MgZn4O5 (space group I-4); DFT (LDA); θ_D^el 381.4 K
La3OSc (space group Pm-3m, cubic); DFT-PBEsol; bulk modulus K 62 GPa
HgS2Sn (space group P-3m1, trigonal); PET-OMAD-S (machine-learned potential); lowest ω_opt(Γ) (< 0 if imaginary) 15.92 cm-1
GaBP2 (space group P-4m2), at 2 GPa; DFT-PBEsol; calculated lowest direct bandgap 0.583 eV
delta′-NNb (space group P63/mmc, hexagonal), [1-100] axis strained uniaxially by -0.75%; HISS; mean density of states in a window of roughly ±0.2 eV centred on E_F 0.111 states/eV per atom; elastic strain energy 1.168 meV/atom; uniaxial normal stress (compression negative) -4.788 GPa
C2N2Nb3Ta (space group P3m1, trigonal); DFT-HSE06; cell volume per atom 11.0 A^3/atom
BrCl4Hf2I3 (space group P1, triclinic); PET-OMat-S+D3(BJ) (machine-learned potential); cell volume per atom 33.5 A^3/atom
F2SeSr2 (space group I4/mmm, tetragonal); GLLB-SC; conduction-band effective mass 0.35 m_0
InPbTi6 (space group Pm-3, cubic); DFT-r2SCAN; bulk modulus K 116 GPa
Cr2V3W7 (space group Immm, orthorhombic); DFT-HSE06; calculated E_g 0.00 eV
Ti2PdNi3Al2 (space group P-4m2); DFT-r2SCAN; cell volume per atom 13.2 A^3/atom
GaHfPt2 (space group P63/mmc, hexagonal); PET-MAD-S 1.6 (machine-learned potential); polycrystalline shear modulus in the Voigt-Reuss-Hill approximation 66.47 GPa; VRH-averaged elastic modulus E 176.9 GPa; elastic constant C11 282.2 GPa; elastic constant C12 144.2 GPa; elastic constant C13 113.3 GPa; elastic constant C33 262.8 GPa
Mg2PbSb4Si (space group I-4, tetragonal), +1.6% (001) biaxial strain, out-of-plane dimension fixed; DFT-PBEsol (remark: without LO-TO splitting); highest optical phonon frequency at Γ 315 cm-1
Mo2NbTi (space group Imm2, orthorhombic); DFT-PBEsol; cell volume per atom 15.9 A^3/atom
NaFeS2 (space group C2/m); SCAN (remark: not the ground state; doubtful); mean density of states in a window of roughly ±0.4 eV centred on E_F 0.612 states/eV per atom
AsNbZr (space group I4/mmm, tetragonal), (001)-plane biaxial strain: -0.8%; HISS; lowest ω_opt(Γ) (< 0 if imaginary) 121.4 cm-1